Within rVV10, HPbSeCl [#12] ((001) plane strained biaxially by +1.5%) is found to have a wavenumber of the lowest-lying optical phonon at the Brillouin zone centre (negative if imaginary) of 29.43 1/cm.
Within GFN1-xTB (tight binding), Ge3C [#160] (-2.25% axial strain along [11-20] at fixed cross-section) is found to have a computed bandgap of 0.00 eV.
AgInSTe [#24] was studied in MACE-MPA-0 (machine-learned potential), where its bulk modulus B0 equals 40 GPa.
Within PET-MAD-S 1.6 (machine-learned potential), RuPt2AgAl2 [#115] is found to have a wavenumber of the lowest-lying optical phonon at the Brillouin zone centre (negative if imaginary) of 80.66 1/cm.